Compound	Symmetry	System	Functional	Surface energy per unit area [J/m2]	measured
(150)-oriented orthorhombic AsPdZr surface	Pmmn, #59	-	DFT-r2SCAN	1.4	-
(010)-oriented orthorhombic MgO<sub>4</sub>W surface	Cmmm, #65	-	DFT-r2SCAN	0.3	-
(211)-oriented orthorhombic Sb<sub>2</sub>Zr surface	Pnnm, #58	-	DFT-r2SCAN	0.9	-
(0001)-oriented rhombohedral La<sub>4</sub>N<sub>3</sub> surface	R-3m, #166	-	rev-vdW-DF2	0.7	-
(100)-oriented tetragonal CCdN<sub>2</sub> surface	I-42d, #122	-	r2SCAN+rVV10	0.6	-
Ba3NTl	C2/m	(310) face	DFT-r2SCAN	0.4	-
HoTlIn	Cmmm	(131) surface	DFT-r2SCAN	0.8	-
(10-17)-oriented rhombohedral CaCu<sub>4</sub>P<sub>2</sub> surface	R-3m, #166	-	DFT-r2SCAN	1.0	-
(021)-oriented monoclinic Na<sub>16</sub>Rb<sub>8</sub>SSb<sub>8</sub>Se<sub>31</sub> surface	Cm, #8	-	DFT-r2SCAN	0.3	-
Pd2Se	Pnma	(301) surface	r2SCAN+rVV10	0.8	-
PbSnTe2	P4/mmm	(210) surface	r2SCAN+rVV10	0.4	-
Mg6CdIn	P-6m2	(10-10) surface	DFT-r2SCAN	0.7	-
(112)-oriented tetragonal Cu<sub>3</sub>Zr<sub>4</sub> surface	I4/mmm, #139	-	DFT-r2SCAN	1.8	-
(21-30)-oriented 6H-CSi surface	P6<sub>3</sub>mc, #186	-	DFT-r2SCAN	3.3	CSi (phase not stated): mean surface energy 2.8 J/m² (ceramic)
(10-12)-oriented trigonal Ge<sub>2</sub>O<sub>6</sub>Zr surface	P-31m, #162	-	DFT-r2SCAN	1.4	-
(112)-oriented orthorhombic B<sub>4</sub>Nb<sub>2</sub>Ta surface	Immm, #71	-	DFT-PBEsol	3.0	-